{"compound": "O₆Si₂Sn", "space_group": "C2, monoclinic", "method": "DFT (r2SCAN)", "remark": "doubtful: it includes the strain energy of another functional's geometry", "formation energy referenced to the P3121 phases of SiO₂ and SnO₂ [meV per atom]": 7.628}